Calculations on TiTa2Ru in I4/mmm with r2SCAN meta-GGA yield a mean Bader atomic volume of titanium of 10.1 Å3, a mean Bader atomic volume of tantalum of 17.8 Å3 and a mean Bader atomic volume of ruthenium of 19.7 Å3.
Calculations on MnSn2S3 in #62 with r2SCAN+rVV10 yield a mean Bader atomic volume of manganese of 13.2 Å3, a mean Bader atomic volume of tin of 24.1 Å3 and a mean Bader atomic volume of sulfur of 27.5 Å3.